Q: What does AM05 give for Nb6GaPt (Pm-3, cubic)?
A: The energy of formation is -0.32 eV per atom.